{"formula": "cleavage of the Ga–N bond by HBr in water for the GaCl2(H2O)-NH2 cluster model of GaN", "case": "pathway with the new ligand coordinating to the metal first, 3 additional explicit waters, preformed etchant complex at 1 mol/L", "xc": "r2SCAN-D4/SMD//B3LYP-D4", "remark": "this method missed its lab check; the metal has fewer neighbors than in many solids, so may react far more easily than its film; the metal may hold too few waters; ωB97M-V's barriers on metals are below measured ones", "Gibbs energy barrier at 25 °C (largest rise from the reactants or any minimum reached first) [kJ/mol]": 48.1, "log10 of the Eyring rate per bond in s⁻¹ (25 °C, 1 mol/L of preassociated etchant)": 4.4}
{"formula": "reactant complex of the gas-phase protolysis Ni(acac)2 + HCl → Ni(acac)Cl + Hacac", "case": "triplet; Hacac: acetylacetone (enol), acac: acetylacetonate", "xc": "r2SCAN-D4//ωB97X-D3(BJ)", "remark": "not checked against measurements; a ground state's spin is unsure", "enthalpy at 298 K relative to the separated reactants [kJ/mol]": -36.3}
{"formula": "gaseous SiEt2Cl", "case": "name: chlorodiethylsilicon", "xc": "ωB97M-V//ωB97X-D3(BJ)", "Si 3p share of the extra electron's orbital in the relaxed anion [%]": 52, "Si 3s share of the extra electron's orbital in the relaxed anion [%]": 21, "C 2p share of the extra electron's orbital in the relaxed anion [%]": 8, "Cl 3p share of the extra electron's orbital in the relaxed anion [%]": 7, "H 1s share of the extra electron's orbital in the relaxed anion [%]": 6, "root-mean-square radius of the extra electron's orbital in the relaxed anion [Å]": 1.9}
{"formula": "amorphous In-Ga-Zn oxide (In:Ga:Zn = 10:1:1)", "case": "In atom (bonded to 6 O; to 5 O without the defect; 2.80 Å from the defect) at interstitial H (charge -1; as a hydroxyl; nearest metals Ga at 2.4 Å, In at 2.8 Å, In at 3.0 Å, In at 3.1 Å and In at 3.1 Å)", "xc": "r²SCAN", "remark": "such values missed their lab check, which had only other elements; a learned potential made the glass; metals trap two of the electrons, and in HSE06 such forms are almost never as stable as charge +1; includes a lasting rearrangement of the glass", "quadrupole coupling C_Q of ¹¹⁵In [MHz]": 403, "field-gradient asymmetry η": 0.74}
{"formula": "hydrogen interstitial (H_i) in amorphous In-Zn oxide with In:Zn = 1:1", "case": "site-averaged, EF at the CBM, relative to ½H2", "xc": "HSE06 (relaxed in HSE06)", "remark": "a learned potential made the glass; not checked against measurements", "formation energy (charge +1) [eV]": -1.03}
{"formula": "Ru(acac)3 → Ru(CH3C(O)CHC(CH2)O)(acac)2 + H (reactant and products adsorbed on Ru(0001))", "case": "acac: acetylacetonate", "xc": "rev-vdW-DF2", "remark": "this method missed its lab check; an adsorbed state has a lower form, perhaps behind a barrier", "activation barrier from the adsorbed reactant [eV]": 0.09}
{"formula": "amorphous Ga-Zn oxide (Ga:Zn = 5:1)", "case": "O atom (bonded to 1 Ga and 2 Zn; to 2 Ga and 1 Zn without the defect; 2.34 Å from the defect) at interstitial H (charge -1; as a hydroxyl; nearest metals Ga at 2.4 Å, Ga at 2.4 Å, Zn at 2.9 Å, Ga at 2.9 Å and Ga at 3.3 Å)", "xc": "HSE06 on r2SCAN geometries", "remark": "such values missed their lab check; a learned potential made the glass; metals trap two of the electrons, and in HSE06 such forms are almost never as stable as charge +1", "quadrupole coupling C_Q of ¹⁷O [MHz]": 5.00}
{"formula": "diffusion of the Si self-interstitial in bulk tetragonal MoSi2", "xc": "RPBE", "remark": "the same calculation in r2SCAN missed its lab check", "migration barrier [eV]": 0.38}